1. Cr2Mo4CN5 [P3m1], (0001) biaxial strain, ε = -1.2%: SevenNet-0 (machine-learned potential) volume 10 A^3/atom
2. fluorite CdF2, +2% biaxial (111) strain at constant perpendicular cell length: r2SCAN calculated band gap 3.3 eV [measured: unstrained CdF2 (Fm-3m): band gap = 8.0 eV (approximate)]
3. Ga2InScO6 [R3]: LDA me* 0.30 m0
4. AlCuNi [I4mm], (100) biaxial strain, ε = -2%: PBEsol density of electronic states g(E) within roughly 0.2 eV on either side of the Fermi level 0.455 states/eV per atom, mean Fermi velocity ⟨vF⟩ 6.513 10⁵ m/s, strain energy -0.651 meV per atom